Q: What does r2SCAN+rVV10//rev-vdW-DF2 give for I on tetragonal WSi2(112), Si-terminated and precovered with 6.4 I adatoms/nm² (simulation cell of 1.24 nm² in the surface plane) (remark: the same calculation in rev-vdW-DF2 missed its lab check on clean surfaces; the surface itself rearranges)?
A: The ΔE_ads (negative for stable adsorption) is -2.12 eV and the change in adsorbate binding energy from the clean surface (positive = weakened, negative = strengthened) is 0.72 eV.

Q: What does PBEsol ΔSCF on r2SCAN geometries give for the complex formed by the O vacancy and the H interstitial in O4SiZr [I4_1/amd, tetragonal] (charge -3, atom: Zr with 1 H at 1.89 Å, 6 O at 2.22 to 2.75 Å, 1 Si at 2.58 Å and 1 Zr at 3.07 Å, 1.5 Å from the defect) (remark: such values missed their lab check, which had only other elements)?
A: The Zr 3d binding energy shift with respect to the pristine bulk is -4.06 eV.

Task: estimate the transition-state theory with Eckart tunneling on ωB97M-V//ωB97X-D3(BJ) result for the exchange reaction NiCl2(g) + SiH2I2(g) → NiClI(g) + SiH2ClI(g) (remark: not checked against measurements).
Answer: log10 of the bimolecular rate constant in cm³/(molecule·s) at 100 °C (high-pressure limit) -15.6, log10 of the bimolecular rate constant in cm³/(molecule·s) at 200 °C (high-pressure limit) -15.3, log10 of the bimolecular rate constant in cm³/(molecule·s) at 300 °C (high-pressure limit) -15.0 and log10 of the bimolecular rate constant in cm³/(molecule·s) at 400 °C (high-pressure limit) -14.9

Task: estimate the DFT (r2SCAN) result for an O atom (bonded to 4 Zn at 1.88 to 2.07 Å) in amorphous Ga-Zn oxide (Ga:Zn = 1:5) (defect-free, quenched sample 7) (remark: such values missed their lab check; a learned potential made the glass).
Answer: nuclear quadrupole coupling constant C_Q of ¹⁷O 2.90 MHz and ηQ 0.57

Task: estimate the r2SCAN+rVV10 result for an O atom (bonded to O) of intact adsorbed O3 on bare anatase TiO2(101) (coverage 0.86 per nm²).
Answer: O–O bond length 1.23 Å and z − z(top heavy atom of the adsorbate-free surface) 2.7 Å

Q: What does r2SCAN+rVV10//rev-vdW-DF2 give for solid Cr(C10H9)2 (C10H9 has SMILES Cc1cc2cccc[c-]2c1) (molecular crystal, space group P21/c, 2 formula units per primitive cell) (remark: the same calculation in rev-vdW-DF2 missed its lab check on differences between like compounds; melting and decomposition are ignored)?
A: The vapour pressure at 25 °C expressed as log₁₀(p/Pa) is -4.4, the vapour pressure at 100 °C expressed as log₁₀(p/Pa) is -0.2, the vapour pressure at 150 °C expressed as log₁₀(p/Pa) is 1.8, the vapour pressure at 200 °C expressed as log₁₀(p/Pa) is 3.4 and the T_sub at a vapor pressure of 1 Torr is 432 K.

Q: What does rev-vdW-DF2 on r2SCAN+rVV10 geometries give for one Ar atom in amorphous phase of Sc2O3 (at one cell's bottleneck, in a ring of 4 Sc and 4 O atoms, centred 1.98 Å from the nearest atom of the undisturbed glass, closest contact Ar to O 2.38 Å) (remark: not checked against measurements; a learned potential made the glass; bonds of the glass change; a lower path may be missing)?
A: The activation energy of permeability (peak of the lowest-barrier path across the glass, gas-phase reference) is 5.25 eV and the migration barrier from the lowest-energy site to the highest saddle point on the most favorable path through the glass is 3.13 eV.

Task: estimate the ωB97M-V/C-PCM//B3LYP-D4 result for the aqueous cleavage of the Si-N bond of Si(OSiH3)2(NH2)-NHSiH3 (a cluster model of silicon oxynitride) by HF with H3PO4 (3 further explicit waters, etchant at 1 mol/L, its parts already together, associative path) (remark: this method missed its lab check; in ωB97M-V/SMD it lies below a neighboring minimum, so is no barrier from that side).
Answer: Gibbs energy of the sixth transition state relative to the separated reactants, H transfer, 25 °C -37.4 kJ mol⁻¹

Task: estimate the harmonic transition-state theory on rev-vdW-DF2 result for fluorine-assisted abstraction CH3OH* + F* → CH3O* + HF* on Ru(0001) precovered with 11.8 F per nm² (simulation cell of 1.02 nm² in the surface plane) (remark: this method missed its lab check on clean surfaces' barriers; an adsorbed state may be short-lived; only an estimate, as no saddle converged).
Answer: log10 of the reverse rate constant in s⁻¹ at 300 °C, per site at unit coverages 2.7

Q: What does HSE06 ΔSCF on r2SCAN+rVV10 geometries give for an N atom (in C8H24N4Ta; bonded to 2 C and Ta; N-C 1.45 to 1.46 Å, N-Ta 2.00 Å; one of 2 alike) of the adsorbed product of the step Ta(NMe2)5 → Ta(NMe2)4* + NMe2* on bare, unpassivated amorphous InGaZnO4 (surface coverage 0.86 nm⁻²) (remark: not checked against measurements; one small patch, and a learned potential made the glass; the product may have lower forms)?
A: The nitrogen 1s core-level binding-energy shift relative to N bonded to 2 C and Ta in gaseous Ta[N(CH3)2]5, mean of 5 atoms of this kind is 1.09 eV.

Q: What does rev-vdW-DF2 give for the reaction MoH2(Cp)* → MoH(Cp)* + H* on Si-terminated Mo5Si3(110) (remark: this method puts whole depositions too far uphill)?
A: The ΔrE for separately adsorbed species is -0.32 eV.

Task: estimate the HSE06 ΔSCF on r2SCAN+rVV10 geometries result for a C atom (in C6H8N, which has no bond to the surface; bonded to 2 C and N) of reacted aniline (turned into C6H8N (with H from the slab, with no bond to the surface)) on hydroxylated α-Al2O3(0001) substrate with 5.1 × 10¹⁴ terminal and 5.1 × 10¹⁴ bridging OH groups per cm² (surface coverage 0.73 nm⁻²) (remark: other products may be lower).
Answer: C 1s BE (vs. E_vac of the adsorbate-free surface, one-point calibration to experiment) 292.38 eV

Q: What does DFT (PBEsol) give for the band of the Si-O stretch of O bonded to In and Si (one mode per cell) at the reacting site before the step In-O-H* + HfCl4 → In-O-HfCl3* + HCl (earlier: InMe3 binds at O-H and loses Me as CH4, then H2O replaces the grafted group's Me with OH, releasing CH4 (twice)) on α-cristobalite SiO2(101) slab bearing 4.9 single silanols (≡Si-OH) per square nanometer of surface (lateral cell size 1.6 nm²)?
A: The bond length averaged over the stretching bonds is 1.601 Å.

Q: What does hybrid DFT (HSE06) give for the complex formed by Ti at the Zr position and interstitial O in monoclinic O2Zr (charge -1, spin 1/2, about C1 symmetry, nucleus: Zr with 8 O at 2.07 to 2.35 Å, 2.13 Å from the atom with the most spin) (remark: this charge is never the stable one; the isotropic part lacks core polarization)?
A: The b(⁹¹Zr) (axial hf coupling, A∥ = a + 2b) is 0.39 MHz.

Q: What does DFT (r2SCAN) give for S on N's site next to Si on Al's site in wurtzite AlN [P63mc] (in its lowest form at each charge) (remark: the pair may not be bound; not checked against measurements)?
A: The (2+/+) charge transition level above the VBM is 3.52 eV, the pressure coefficient of the (+2/+1) transition level relative to the valence band maximum is 7 meV/GPa and the pressure coefficient of the energy separation from the (+2/+1) level up to the CBM is 35 meV/GPa.

Q: What does rev-vdW-DF2 give for subsurface N interstitial at the Si-terminated TaSi2(10-12) surface (9.8 N/nm² adlayer (10 per cell), weakest-bound atom placed in its most stable position 2.15 to 4.3 Å beneath the surface, all others adsorbed) (remark: this method missed its lab check on pure metals; the layer reconstructs the surface, and other reconstructions may be lower)?
A: The energy relative to adsorbed N is 1.74 eV.

Task: estimate the ωB97M-V//ωB97X-D3(BJ) result for the gas-phase reaction Nb(OH)2F3 + H2O → Nb(OH)3F2 + HF (remark: this method missed its lab check on transition metals' reaction enthalpies).
Answer: enthalpy of reaction at 298 K 36.2 kJ mol⁻¹, molar Gibbs energy change on reaction at 100 °C and a pressure of 1 bar 39.4 kJ mol⁻¹, molar Gibbs energy change on reaction at 200 °C and a pressure of 1 bar 40.3 kJ mol⁻¹, molar Gibbs energy change on reaction at 300 °C and a pressure of 1 bar 41.1 kJ mol⁻¹ and molar Gibbs energy change on reaction at 400 °C and a pressure of 1 bar 41.9 kJ mol⁻¹

Q: What does hybrid DFT (HSE06) give for the complex formed by Y at the Ge position and the O vacancy in quartz-type GeO2 (charge 0, spin 1/2, about C1 symmetry, nucleus: O with 2 Ge at 1.77 to 1.78 Å and 1 Y at 2.90 Å, 1.78 Å from the atom with the most spin) (remark: this charge is never the stable one)?
A: The ¹⁷O Fermi contact term is -42.8 MHz, the axial component of the ¹⁷O hyperfine tensor, (A∥ − A_iso)/2 is -17.2 MHz, the eQV_zz/h at the ¹⁷O nucleus is -6.30 MHz, the quadrupolar asymmetry parameter ηQ is 0.83, the spin density integrated over the atom's Voronoi cell is 0.097 electrons and the local s-channel spin population (PAW-sphere projection) is 0.005 electrons.

Task: estimate the harmonic transition-state theory on optB88-vdW//rev-vdW-DF2 result for H2O* dissociation to OH* and H* on the Mo(321) surface at a Cp precoverage of 2.4 nm⁻² (simulation cell of 1.67 nm² in the surface plane) (remark: the same calculation in rev-vdW-DF2 missed its lab check on clean surfaces' barriers; the layer has a lower arrangement that the search missed).
Answer: log10 of the forward rate coefficient in s⁻¹ at 200 °C 10.5, log10 of the forward rate coefficient in s⁻¹ at 300 °C 10.9 and log10 of the forward rate coefficient in s⁻¹ at 400 °C 11.2

Task: estimate the HSE06 on r2SCAN geometries result for an O atom (bonded to 2 In and 2 Ga; to 2 In, 2 Ga and 1 Zn without the defect; 3.79 Å from the defect) at an O vacancy with one H 2.1 Å away (charge -1; as H on metal; the missing O was bonded to 2 Ga and 1 Zn; the metals nearest to the vacant site are Ga at 1.6 Å, Zn at 1.9 Å, Ga at 1.9 Å, Ga at 2.7 Å and Zn at 3.4 Å) in amorphous phase of In-Ga-Zn-O with 2:1:1 cation stoichiometry (remark: such values missed their lab check; a learned potential made the glass; it may ionize in a larger cell; metals trap two of the electrons, and in HSE06 such forms are almost never as stable as charge +1; the sign means little, as η is near 1).
Answer: nuclear quadrupole coupling constant C_Q of ¹⁷O -3.05 MHz

Q: What does rev-vdW-DF2 give for Ga-substituted NiAl(100) (Al-terminated, one Al → Ga, site depth 2.9 Å) (remark: this method missed its lab check on pure metals; the clean slab may be magnetic)?
A: The ΔE_sub (Ga from GaH3(g) − 3/2 H2(g), Al to Al(s)) is -0.91 eV.

Task: estimate the r2SCAN on HSE06 geometries result for P on In's site next to P on In's site in zinc-blende InP [F-43m] (charge +1, spin 1/2, about C1 symmetry, nucleus: In with 4 P at 2.54 to 2.59 Å, 6.42 Å from the atom with the most spin) (remark: this charge is never the stable one).
Answer: spin density integrated over the atom's Voronoi cell 0.023 electrons

Q: What does rev-vdW-DF2 give for SiH3SiHSiH3 adsorbed on Si-terminated TiSi(210) (axes b < c < a) (remark: this method missed its lab check; an adsorbate has partly split)?
A: The formation energy referenced to gas-phase SiH4 and H2 is -2.43 eV.

Q: What does HSE06 ΔSCF on r2SCAN geometries give for Al on La's site next to Zr on La's site in hexagonal La2O3 [P-3m1] (charge +1, atom: Zr with 6 O at 2.11 to 2.22 Å, part of the defect) (remark: such values missed their lab check, which had only other elements)?
A: The Zr 3d binding energy minus that of zirconium substituting for lanthanum in charge state +1 is 0.02 eV.